DFT results

compound, symmetry, case, method, remark, result
Pd5 Sr1, "P6/mmm, hexagonal", -, LAK, not checked against measurements, "ρλ along the a axis at constant λ 13.6 ×10⁻¹⁶ Ω m²; ρλ along the c axis at constant λ 7.52 ×10⁻¹⁶ Ω m²; product of bulk resistivity and electron mean free path, averaged over current directions, with constant mean free path 10.7 ×10⁻¹⁶ Ω m²"
HF adsorbate on Mo(321), -, -, RPBE//rev-vdW-DF2, the same calculation in rev-vdW-DF2 missed its lab check, adsorption energy ΔE_ads (exothermic negative) -0.27 eV
wurtzite Al0.83Sc0.17N with La on 12.5% of the cation sites, -, "stress-free, one quasi-random Al34Sc8La6N48 cell, single domain", r2SCAN meta-GGA, the same calculation in r2SCAN+rVV10 missed its lab check, "piezoelectric strain constant d33 13.9 pm/V; piezoelectric strain constant d31 -5.6 pm/V; piezoelectric strain constant d15 -5.8 pm/V; effective d33,f of a film clamped by its substrate, along c 8.57 pm/V"
fluorinated monoclinic ZrO2(-111) surface at a F coverage of 18.0 nm⁻², -, "reaction Zr* + 4 F* + PMe3(g) → Zr vacancy + ZrF4(PMe3)(g) at a top Zr atom (originally bonded to already come out onto the surface, 6.4 Å from its site, and has 6 F), in a rebuilt form of the surface, 1.33 nm² cell", r2SCAN+rVV10, "not checked against measurements; the surface has many rebuilt forms, and lower ones may exist; the surface is metastable, as it has a lower form", ΔE_rxn per atom removed (overall reaction) 1.61 eV
"(2×1) Si(100) with Cl on every dimer atom, one each", -, "etch step (*Si)GeCl3 + Cl(g) → *Si• + GeCl4(g) (Cl• breaking the last Ge-Si back bond, from the Ge side; once the site has reacted with 2 Cl2; Ge in place of the reacting Si atom), 1.18 nm² cell", HSE06-D3(BJ)//r2SCAN+rVV10, this method missed its lab check on barriers; a lower path may exist; includes the strain of a crowded layer; its electronic state is in doubt; semilocal DFT tends to lower or remove radicals' barriers, "barrier for the reverse step, starting from the adsorbed products 4.21 eV"
"InGaZnO4 (amorphous, low density, 4.75 g/cm³)", -, "O atom (bonded to 3 In; 3.60 Å from the defect) at interstitial H (charge -1; as a hydroxyl; nearest metals Zn at 2.4 Å, In at 2.5 Å, Zn at 2.5 Å, Zn at 2.9 Å and Ga at 3.1 Å)", LAK on r2SCAN geometries, "such values missed their lab check; a learned potential made the glass; metals trap two of the electrons, and in HSE06 such forms are almost never as stable as charge +1", electric quadrupole coupling constant C_Q of the O-17 nucleus 5.51 MHz
isolated neutral P–Co diatomic system, -, "lowest electronic state found, relative to the separate atoms", scalar-relativistic ωB97M-V, not checked against measurements, E_int at R = 0.5 Å 796.0 eV; E_int at R = 0.6 Å 459.9 eV; E_int at R = 0.7 Å 270.1 eV; E_int at R = 0.8 Å 153.8 eV; E_int at R = 0.9 Å 88.91 eV; E_int at R = 1 Å 53.18 eV
tantalum dihydride (TaH2), "Fm-3m, cubic", r2SCAN structure, PBEsol + Boltzmann transport with a constant mean free path, not checked against measurements, "transverse Lorentz-force magnetoresistance Δρ/ρ (mean over three axes, B × MFP = 100 T nm) 0.44 %; transverse Lorentz-force magnetoresistance Δρ/ρ (mean over three axes, B × MFP = 1000 T nm) 17 %; longitudinal orbital MR (three-axis average, field × mean free path = 100 T nm) 0.10 %; longitudinal orbital MR (three-axis average, field × mean free path = 1000 T nm) 3.9 %"
isolated neutral N–Lu diatomic system, -, "lowest electronic state found, spin-unrestricted", scalar-relativistic Hartree-Fock, unlike r2SCAN's, difference between the numbers of majority- and minority-spin electrons at 1 Å 2; difference between the numbers of majority- and minority-spin electrons at 1.1 Å 2; difference between the numbers of majority- and minority-spin electrons at 1.2 Å 2; difference between the numbers of majority- and minority-spin electrons at 1.5 Å 2; difference between the numbers of majority- and minority-spin electrons at 1.6 Å 2
complexation reaction [Cd(H2O)7]²⁺ + F⁻ → [CdF(H2O)5]⁺ + 2 H2O in water, -, -, ωB97M-V/SMD//B3LYP-D4 with no outer waters, this method missed its lab check; the method's mean absolute error on like measurements is 8.1 log units, common logarithm of the equilibrium binding constant at 25 °C 12.9; standard Gibbs free energy of reaction at 25 °C -73.8 kJ mol⁻¹
the reaction Ti(CH3C(CH2)CH3)Br3* → TiBr3* + CH3C(CH2)CH3* on Al-terminated Al3Ti(110), -, -, harmonic transition-state theory on optB88-vdW//rev-vdW-DF2, the same calculation in rev-vdW-DF2 missed its lab check on barriers, log10 of the rate constant of the forward reaction in s⁻¹ at 200 °C 8.5; log10 of the rate constant of the forward reaction in s⁻¹ at 300 °C 9.3; log10 of the rate constant of the forward reaction in s⁻¹ at 400 °C 9.9
a-SiO2 with a surface OH coverage of 4.1 per nm², -, "reaction O-[C4H12NSi]* + AlMe3 → O-AlMe2* + [C4H12NSi]Me (AlMe3 = trimethylaluminium) at a full inhibitor layer of bis(dimethylamino)dimethylsilane (bound by SiMe2(NMe2)2 + H* → SiC4H12N* + C2H7N; 2.1 per nm²), less one molecule per cell,, 1.45 nm² cell", rev-vdW-DF2//r2SCAN+rVV10, not checked against measurements; one patch of a glass that a learned potential made; the reference layer relaxed to a lower form; the slab has a lower form, apparent activation energy relative to the separated reactants 1.01 eV; barrier height measured from the adsorbed state 2.02 eV; reaction energy from the separated reactants to the adsorbed products -0.76 eV; E(separated products) − E(separated reactants) 0.20 eV
amorphous Al2O3 with 7.2 F per nm², -, "surface Al atom (bonded to F and 3 O, and to Cl of the adsorbate; 1.6 Å below the adsorbate-free surface's top heavy atom) beside intact adsorbed AlMe2Cl, coverage 0.90 per nm²", r2SCAN ΔSCF on r2SCAN+rVV10 geometries, "its lab check passed, but had no case like this; one small patch, and a learned potential made the glass; the surface is metastable, as it has a lower form; a bond of the surface opens", "Al 2p3/2 core-level shift with respect to the substrate line 0.61 eV; Al 2p3/2 CLS in the initial-state approximation, relative to the substrate peak 0.59 eV; Al 2p3/2 final-state shift vs. the substrate line 0.02 eV"
Al3 Cu2, "P-3m1, trigonal", "off-center Cl on the Al site, the 2d Al site", r2SCAN + defect scattering theory, not checked against measurements, direction-averaged residual resistivity per atomic percent in the dilute limit 30.4 μΩ cm per at.%; specific residual resistivity along the a axis (dilute limit) 28.7 μΩ cm per at.%; specific residual resistivity along the c axis (dilute limit) 33.9 μΩ cm per at.%
wurtzite zinc oxide, "P63mc, hexagonal", "substitutional Li on the Zn site, net spin 1 μB at charge 0 and 0 μB at charge -1", HSE06 + one-dimensional multiphonon theory, "this level is far from its measurements; from an extrapolated curve; near or past the s-wave limit, so it only shows fast capture; such values missed their lab check badly, and real capture can be far faster", "σ_p(T = 300 K) for direct multiphonon capture of a hole at a defect of charge -1 3.4e-13 cm²; σ_p(T = 150 K) for direct multiphonon capture of a hole at a defect of charge -1 4.1e-13 cm²; σ_p(T = 450 K) for direct multiphonon capture of a hole at a defect of charge -1 3.1e-13 cm²; hole capture coefficient C_p at 300 K by direct multiphonon capture, initial charge state -1 3e-06 cm³/s; activation energy of the hole capture cross section near 300 K for charge state -1 0.00 eV"
wurtzite CoO(0001) with 5.7 bridging OH per nm² (a model of native cobalt oxide), -, "reaction MoO2Cl2 → MoO2Cl* + Cl*, 1.40 nm² cell, gas at 10 Pa", transition-state theory on optB88-vdW//r2SCAN+rVV10, r2SCAN+rVV10 missed its lab check on sticking probabilities; other bonds change too; this method nearly closes the oxide's gap, "log k_b (base 10, backward reaction, s⁻¹) at 250 °C 6.1"
a Ga dangling bond (backed by two As and one O) near the interface of Al2O3 on Ga-terminated GaAs(001), -, "0.8 Å into the GaAs from interface 1, the upper cation-terminated (001) face of GaAs against Al2O3, total charge 0, reaction: Ga-H + H′2 → Ga-H′ + HH′", HSE06 hybrid DFT, "one path at one site in one model; the start was held apart, and is no minimum; not checked against measurements", energy change of the reaction (products minus reactants) -0.95 eV
the gas-phase reaction AlCpCl2 → AlCl2 + Cp, -, -, a collision-limit estimate on ωB97M(2)//PBE0-D3(BJ), not checked against measurements, log10 of an upper bound on the high-pressure rate constant in s⁻¹ at 200 °C -18.1; log10 of an upper bound on the high-pressure rate constant in s⁻¹ at 300 °C -11.6; log10 of an upper bound on the high-pressure rate constant in s⁻¹ at 400 °C -7.0
Ir/O/Ir sandwich with fcc (001) leads and an O coverage of 6.8 atoms/nm², -, "listed from the bottom up, close-packed rows parallel", RPBE, the same calculation in r2SCAN missed its lab check; an idealized interface, work of separation at the weakest cut 2.63 J/m^2
CCC* → C2* + C* on Ni/Si-terminated NiSi(111), -, -, rev-vdW-DF2, not checked against measurements; the surface itself rearranges, ΔE of reaction with adsorbates at infinite separation 0.24 eV
gas-phase reaction InMe2(Me-amd) → InMe2 + Me-amd, -, "Me-amd: N,N'-dimethylacetamidinato", a collision-limit estimate on r2SCAN-D4//PBE0-D3(BJ), not checked against measurements, log10 of an upper bound on the high-pressure rate constant in s⁻¹ at 200 °C -16.4; log10 of an upper bound on the high-pressure rate constant in s⁻¹ at 300 °C -10.1; log10 of an upper bound on the high-pressure rate constant in s⁻¹ at 400 °C -5.6
Ba1 Hg1, "Pm-3m, cubic", r2SCAN structure, r2SCAN + spin-orbit coupling + Boltzmann transport with a constant mean free path, the same calculation in r2SCAN missed its lab check; the mean Hall coefficient's sign depends on the scattering that is assumed, ordinary low-field Hall coefficient R_H at 295 K (negative for electrons) 1.59 ×10⁻¹⁰ m³/C
H-terminated Si(001)-(2×1) except at the reaction site, -, "reaction SiH2Cl* → SiH* + HCl(g) (elimination from an adsorbed fragment; the group's Cl leaves with one of its own H atoms) at the two atoms of one dimer (Ge-SiH2Cl and Ge-H), 2.36 nm² cell", RPBE//r2SCAN+rVV10, not checked against measurements, "reaction energy to the separated products 2.48 eV; reaction energy to the adsorbed products, before desorption 2.59 eV; desorption energy of the gas-phase product -0.11 eV"
RuAl (CsCl structure) Σ3 (112)[1-10] STGB containing P substituted for Ru, -, 1.15 solute atoms per nm², r2SCAN + Landauer transport, this method missed its lab check on pure metals' clean boundaries; may not be converged, change in specific resistance relative to the clean grain boundary 0.348 fΩ m²; Sharvin-corrected specific resistance 1.00 fΩ m²; average electron reflection coefficient 57.7 %; Landauer G/A 0.5754 ×10¹⁵ S/m²